First-principles data

Formula, Space group, Theory, Magnetization M [μB/atom]
KScCo₂O₆, P4/mmm, AM05, 0.23